When the gas-phase dissociative electron attachment e⁻ + RuCpEt(CO)2 → RuEt(CO)2⁻ + Cp is calculated with ωB97M-V//ωB97X-D3(BJ) (remark: not checked against measurements), the reaction threshold energy from thermochemistry at 0 K is 2.24 eV. We ran r2SCAN-D4//ωB97X-D3(BJ) on the gas-phase dissociative electron attachment e⁻ + CF3C≡CH → CF3CC + H⁻ (parent molecule: 3,3,3-trifluoropropyne) (remark: not checked against measurements) and found that its reaction threshold energy from thermochemistry at 0 K is 4.94 eV. When a 4-atom Pt cluster on Al(111) (unreacted with the surface) is calculated with r2SCAN+rVV10 (remark: this method missed its lab check; a larger cell may hold a lower, longer shape; rests on an intact structure that is metastable against reacting with the surface), the energy of the heaped or upright form less the flat-lying form is 1.89 eV. We ran r2SCAN+rVV10 on the reaction Si3H8(g) → SiH(SiH3)2* + H* (dissociative adsorption) at neighbouring atoms of two dimers in one row (bare Si and bare Si) on otherwise H-passivated Si(001)-2×1 surface (in-plane supercell area 2.36 nm²) and found that its zero-point energy correction to the adsorption energy before reaction is 0.02 eV and its zero-point correction to ΔE_rxn, from the separated reactants to the product is 0.05 eV. We ran rev-vdW-DF2//r2SCAN+rVV10 on the reaction Al(OCH3)2* + F* + CH3OH(g) → Al(OCH3)3* + HF(g) at a top Al atom (originally bonded to 3 O and 3 F) on fluorinated α-Al2O3(0001) with 15.3×10¹⁴ F/cm² (1.37 nm² slab cell) (remark: not checked against measurements; a state may be metastable) and found that its energy of reaction for ligand uptake is 0.47 eV. When polar orthorhombic Hf0.5Zr0.5O2 (space group 29) with cation-site Gd at 6.25% and compensating O vacancies on 1.56% of the O sublattice (epitaxially strained to the (111) plane of the polar phase at -3% biaxial strain, in its own lowest-energy orientation, single Hf15Zr15Gd2O63 SQS) is calculated with HSE06 on r2SCAN+rVV10 geometries (remark: not checked against measurements; 4f levels left out), the theoretical band-gap energy (counting any defect levels) is 4.85 eV. When gaseous YO (name: yttrium monoxide) is calculated with r2SCAN-D4//ωB97X-D3(BJ) (remark: not checked against measurements), the vertical ionisation energy (VIE) is 6.09 eV, the AIE is 6.06 eV, the E(neutral) − E(anion) with both at the neutral equilibrium geometry is 1.05 eV, the adiabatic electron affinity is 1.09 eV and the vertical electron detachment energy of the anion is 1.11 eV. When an O atom (bonded to 2 Ga and 1 Zn at 1.79 to 2.17 Å) in amorphous gallium zinc oxide with an atomic Ga:Zn ratio of 2:1 (pristine, quenched model 2) is calculated with LAK on r2SCAN geometries (remark: such values missed their lab check; a learned potential made the glass), the ¹⁷O QCC (C_Q) is 3.92 MHz. We ran DD-PBE0 on HSE06 geometries on a N atom occupying an O lattice site neighboring a missing O atom in monoclinic ZrO2 (charge 0, spin 1/2, on the O site with 4 Zr at a mean 2.21 Å and the O site with 3 Zr at a mean 2.09 Å, about C1 symmetry, nucleus: Zr with 7 O at 2.06 to 2.28 Å, 3.39 Å from the atom with the most spin) (remark: not checked against measurements) and found that its quadrupolar coupling constant of ⁹¹Zr is -26.4 MHz. We ran rev-vdW-DF2 on the (102) surface of NiSi (Pnma) (outer planes as cut: Ni/Si/Ni/Si2 at depths of 0.0/0.5/0.6/0.9 Å, axes: 5.2 × 3.4 × 5.6 Å) (remark: not checked against measurements) and found that its work function φ is 4.81 eV. In the lab, NiSi (Pnma) shows a work function of 4.82 eV. We ran DFT (LDA) on Ti-site-substituted SrTiO3 in the perovskite structure (1 Hf per 4 f.u.) (pseudomorphic (001) layer, equibiaxial strain +2%, crystal symmetry P1, pseudocubic axis convention a ≤ b) (remark: the same calculation in PBEsol on the r2SCAN+rVV10 structure missed its lab check; for one orientation of the dopants) and found that its aa component of the electronic dielectric tensor is 5.39, its ε∞ along b is 5.38 and its ε∞ (E ∥ c) is 5.60. We ran DLPNO-CCSD(T)/CBS//B3LYP-D4 plus ωB97M-V/SMD solvation on the aqueous GeH2(OH)-SiH3 + F⁻ reaction (Ge–Si cleavage, SiGe cluster model) (microsolvated by 3 extra waters, 1 mol/L etchant, associative route) (remark: this method missed its lab check; ωB97M-V's barriers for Ge and SiGe are far above those from measured etch rates) and found that its Δ‡G at 25 °C (greatest increase from the reactants or any preceding local minimum) is 157.5 kJ/mol and its log10 of the reaction rate per bond in 1/s from the Eyring equation at 25 °C with 1 M etchant is -14.8. When CF2 adsorbed on Mo(110) is calculated with rev-vdW-DF2 (remark: this method missed its lab check; some starts fell apart, so it may be short-lived), the formation energy E_f with respect to gaseous HF, CH4 and H2 is 2.14 eV. When shear displacement of 1/3[2-1-10] across the (0001) slip plane in ZnO (P63mc) (shuffle set) is calculated with DFT (r2SCAN) (remark: not checked against measurements), the γus (normal and lateral relaxation) is 1082 mJ/m² and the position of the unstable stacking fault as a fraction of the slip vector (normal and lateral relaxation) is 0.5. When an O atom (bonded to 2 In and 1 Ga at 1.86 to 2.18 Å) in amorphous indium gallium oxide with an atomic In:Ga ratio of 1:2 (pristine, quenched model 2) is calculated with LAK on r2SCAN geometries (remark: such values missed their lab check; a learned potential made the glass), the ¹⁷O QCC (C_Q) is 5.01 MHz. When a surface Ti atom (bonded to 8 Si, and to O of the adsorbate; level with the adsorbate-free surface's top heavy atom; one of 2 alike) beside intact adsorbed HCOOH on bare C54-phase TiSi2(001) (surface coverage 0.64 nm⁻²) is calculated with PBEsol ΔSCF on r2SCAN+rVV10 geometries (remark: its lab check passed, but had no case like this; the thin slab distorts; the surface is metastable, as it has a lower form; its calibration, in a metal, may not carry over), the binding energy of the Ti 2p3/2 photoemission line (zero at the Fermi level, calibrated using one measured line) is 453.87 eV. We ran r2SCAN+rVV10 on CoCp2 adsorbed on Ru(0001), with a quarter layer of O in hcp hollows (2×2) (intact molecule, surface coverage 0.99 nm^-2) (remark: not checked against measurements) and found that its adsorption energy (negative if bound) is -1.65 eV. We ran DFT (r2SCAN) on a single C atom inserted into amorphous Ta2N (ensemble average over cells) (remark: not checked against measurements; an unconverged hop may be higher; a learned potential made the glass) and found that its zero-point correction to the activation energy of diffusion is -0.02 eV. When a free pair of neutral zirconium and molybdenum atoms (lowest state found, a positive value means Mo is the positive end of the dipole) is calculated with scalar-relativistic r2SCAN, the dipole moment with the atoms 0.7 Å apart is 0.27 D, the dipole moment with the atoms 0.8 Å apart is -0.10 D, the dipole moment with the atoms 0.9 Å apart is -0.16 D, the dipole moment with the atoms 1 Å apart is 0.15 D, the dipole moment with the atoms 1.1 Å apart is 0.22 D and the dipole moment with the atoms 1.2 Å apart is 0.07 D. When the gas-phase oxidative addition of H2O to RhCl(PF3)2 to form RhH(OH)Cl(PF3)2 is calculated with ωB97M-V//ωB97X-D3(BJ), the Eckart tunnelling factor κ at 100 °C for the highest TS is 2.1, the Eckart tunnelling factor κ at 200 °C for the highest TS is 1.6, the Eckart tunnelling factor κ at 300 °C for the highest TS is 1.4 and the Eckart tunnelling factor κ at 400 °C for the highest TS is 1.2. When an O atom (bonded to 2 Ga and 2 Zn; 3.57 Å from the defect) at an O vacancy (charge +2; the missing O was bonded to 2 In and 1 Ga; nearest metals Ga at 2.0 Å, Ga at 2.4 Å, In at 2.4 Å, In at 3.0 Å and Ga at 3.0 Å) in amorphous phase of In-Ga-Zn-O with 1:3:2 cation stoichiometry is calculated with DFT (r2SCAN) (remark: not checked against measurements; a learned potential made the glass; includes a lasting rearrangement of the glass; without the cell's charged background, about 0.2 eV higher per unit of positive charge; with the core hole its sign may differ), the O 1s binding energy shift in the initial-state approximation, relative to the O mean in the pristine film is 1.25 eV and the initial-state ΔBE(O 1s) vs. the same atom without the defect is 0.57 eV. We ran PBE0-D3(BJ)//ωB97X-D3(BJ) on the gas-phase dissociation MoCp2F2 → MoCp2F + F (remark: not checked against measurements) and found that its BDE(0 K) is 3.84 eV. When the band of the antisymmetric N-H stretch of weakly hydrogen-bonded NH2 bonded to Si (8 modes per cell) on α-cristobalite SiO2(101) with 4.9 NH2 per nm² (1.6 nm² cell) is calculated with DFT (PBEsol) (remark: not checked against measurements; one of several forms of this termination), the out-of-plane IR intensity per cell is 55 km/mol. When the gas-phase reaction BMe2Et → BHMe2 + C2H4 is calculated with ωB97M-V, the magnitude of the imaginary frequency at the transition state is 264 cm⁻¹, the length of the C-H bond being cleaved at the first-order saddle point is 1.860 Å, the length of the B-C bond being cleaved at the first-order saddle point is 1.861 Å and the length of the incipient B-H bond at the first-order saddle point is 1.231 Å.